Computed values

With SevenNet-0 (machine-learned potential), we obtain for PbCd5Te6 in R3 (remark: without LO-TO splitting) an ω_max(Γ) of 136 cm⁻¹.
Calculations on In5GaAs3P3 in P3m1 with r2SCAN0 yield a calculated minimum direct energy gap of 1.579 eV.